DFT results

compound & symmetry & case & theory & remark & energy to exchange two nearby atoms [eV] \\
\hline
Ir2Si & Pnma & Ir and Si on each other's sites, charge: 0 & DFT (r2SCAN) & - & 2.53 \\
Al₂NiTi₃N & Fd3̄m, No. 227 & aluminum–nickel anti-site defect pair, charge: 0 & DFT (r2SCAN) & - & 1.43 \\
B1 YSb & - & antimony–yttrium anti-site defect pair, charge: 0 & r²SCAN+rVV10 & - & 7.33 \\
Sn₆Ir₄Ba & I4̄2m, No. 121 & barium–tin anti-site defect pair, charge: 0 & DFT (r2SCAN) & - & 2.96 \\
Al₂SrSi₂ & P3̄m1, No. 164 & aluminum–silicon anti-site defect pair, charge: 0 & DFT (r2SCAN) & - & 1.79 \\
Sn₄Mn₄La₃ & Immm, No. 71 & manganese–tin anti-site defect pair, charge: 0 & DFT (r2SCAN) & - & 1.63 \\
Zr3O & R32 & O and Zr on each other's sites, charge: 0 & DFT (r2SCAN) & ends as another defect, in which an exchanged atom lies far from the site that it was given & 7.01 \\
SnMgAg₂S₄ & I4̄, No. 82 & silver–magnesium anti-site defect pair, charge: 0 & DFT (r2SCAN) & - & 0.37 \\